DFT results

GGA-PBE run on HfTa2Nb2C5 (space group Imm2), biaxial ε∥ = +2%, (001) plane finished: lattice parameter a = 3.256 Å, b-axis length = 4.590 Å, cell length c = 15.78 Å, density = 11.07 g/cm³, average nearest-neighbor distance = 2.257 Å, minimum distance from Hf to its nearest neighbors = 2.295 Å
SCAN run on ordered HfS0.5SeTe0.5 (space group P3m1), ordered P3m1 structure with 30% unlike-atom pairs (remark: doubtful: it includes the strain energy of another functional's geometry) finished: total energy with respect to the P3m1 configuration with 20% unlike-atom pairs = -4.639 meV atom⁻¹
rev-vdW-DF2 run on ordered Mg0.5Cd0.5CuO2 (space group P4mm), under 7.5 GPa pressure finished: cell volume per atom = 11 Å³ per atom
SevenNet-0 (machine-learned potential) run on Sc5In2N7 (space group C2/m) (remark: without LO-TO splitting) finished: highest Γ-point phonon frequency = 586 cm-1